Ti5Cu3 (P4/mmm), niobium-on-titanium substitution (Nb_Ti) (site 2 of 3), 1 in 20; r²SCAN; ΔE_sub: 0.37 eV
CdSn7O8 (P4mm), lithium-on-tin substitution (Li_Sn) (site 1 of 7), 1 in 14; r2SCAN+rVV10; ΔE_sub: -0.99 eV
La3Pt2In3 (P-62m), calcium-on-lanthanum substitution (Ca_La), 1 in 9; SCAN+rVV10 (remark: doubtful: it includes the strain energy of another functional's geometry); ΔE_sub: 0.61 eV
luzonite Cu3AsS4, rhodium-on-arsenic substitution (Rh_As), 1 in 4; PBEsol; ΔE_sub: -0.25 eV
Fe7CoB4 (Amm2), copper-on-iron substitution (Cu_Fe) (site 2 of 5), 1 in 21; PBEsol; ΔE_sub: 1.11 eV
PtGaSi (F-43m), copper-on-silicon substitution (Cu_Si), 1 in 8; LDA (remark: doubtful: it includes the strain energy of another functional's geometry); ΔE_sub: 0.88 eV
Ru2Al3 (I4/mmm), chromium-on-ruthenium substitution (Cr_Ru), 1 in 10; PET-OMat-S (machine-learned potential); ΔE_sub: 1.45 eV
Sc3HfC2Sb2 (P3m1), lutetium-on-scandium substitution (Lu_Sc) (site 2 of 3), 1 in 12; LDA (remark: doubtful: it includes the strain energy of another functional's geometry); ΔE_sub: 0.23 eV